Calculated properties

PET-OMat-S (machine-learned potential) gives Sc6TeS4 (C2/m) a Voigt–Reuss–Hill shear modulus of 41.15 GPa, a polycrystalline Young's modulus (Hill) of 105.2 GPa, a frequency of the highest optical mode at Γ in the computed cell of 329.6 cm⁻¹, a Poisson's ratio (Hill) of 0.279, a polycrystalline P-wave velocity of 5.833 km/s and a transverse sound velocity v$_t$ of the polycrystalline aggregate of 3.231 km/s. PBE0 predicts that Vac$_{Al}^{0}$ (site 1 of 3) in Al$_3$Ga$_4$InN$_8$ (P3m1, trigonal) (48 atoms per supercell) (remark: doubtful) has a theoretical largest spacing between adjacent energy levels near the Fermi level of 1.123 eV. DFT-r2SCAN predicts that Nb$_2$Zr$_3$N$_5$ (C2/m, monoclinic) has an a-axis lattice constant of 10.68 Å, a b-axis lattice constant of 3.193 Å, a cell length c of 7.769 Å, a ρ$_{calc}$ of 7.612 g/cc, an average nearest-neighbor distance of 2.225 Å and a conventional unit cell angle β of 119.2 deg. PET-OMat-S (machine-learned potential) predicts that SnPbMgS$_3$ (P3m1, trigonal) has an E$_f$ of -0.8 eV per atom. DFT-PBEsol predicts that PtFe$_3$ (P6$_3$/mmc, hexagonal) has a magnetization M of 2.0 μB per atom. In the lab, PtFe3 (Cu3Au type, Pm-3m) shows a saturation moment per atom of 2.24 μB (0 K, ordered state). rSCAN gives Ga$_{i}^{0}$ in BiSn$_2$Ga$_2$ (I4/mmm, tetragonal) (25-atom supercell, elemental reference states) (remark: doubtful: it includes the strain energy of another functional's geometry) an E$_f$ of 0.0 eV. HISS gives a freestanding sheet of orthorhombic silicon diarsenide (Pbam, orthorhombic) (2 monolayers) a theoretical E$_g$ (direct) of 2.171 eV. DFT-r2SCAN predicts that Pt$_3$Mg$_2$Si (R$\bar{3}$m, rhombohedral) has a mean atomic volume of 16 Å3/atom. PET-MAD-S 1.6 (machine-learned potential) gives the (010) surface of MgK$_2$H$_3$F (Immm, orthorhombic) (10.1 Å thin film) an E$_{surf}$ of 0.5 J/m^2. DFT-r2SCAN gives a neutral H interstitial in AcHgO6I (P312) (27-atom cell) a total magnetic moment per cell of 1 μB and a largest local spin magnetic moment μ$_{spin}$ of 0.272 μB. DFT-PBEsol gives Hg substituting for Cd (site 2 of 2) in Cd2Zn3S5 (Cm) (1 in 6) a theoretical largest spacing between adjacent energy levels near the Fermi level of 1.345 eV and a theoretical energy gap between occupied and unoccupied states of 1.345 eV. DFT-r2SCAN gives Ag$_3$CuBa$_2$O$_4$ (C2/m, monoclinic) a ρ$_{calc}$ of 6.684 g/cc, an average nearest-neighbor distance of 2.097 Å, an a-axis lattice constant of 11.91 Å, a b-axis lattice constant of 5.928 Å, a cell length c of 5.734 Å and a conventional unit cell angle β of 117.1 deg. DFT-r2SCAN gives the (001) surface of Pd8Cu3 (C2/m) (9.4 Å film) an E$_{surf}$ of 1.9 J/m^2. r2SCAN+rVV10 predicts that Bi$_6$CaSr (P4/mmm, tetragonal) (remark: doubtful) has an average DOS within approximately ±0.4 eV of the Fermi level of 0.518 states/eV per atom. DFT-PBEsol gives LiRbGeF$_6$ (P312, trigonal) a theoretical electronic band gap of 6.3 eV. TASK predicts that B$_{i}^{0}$ in Pd$_9$VNb$_2$ (P4/mmm, tetragonal) (24 atoms per supercell) has an average DOS within approximately ±0.4 eV of the Fermi level of 0.694 states/eV per atom, a spin polarization ratio near the Fermi energy of 65.10 %, a total magnetic moment per cell of 9.335 μB and a largest local spin magnetic moment μ$_{spin}$ of 2.688 μB.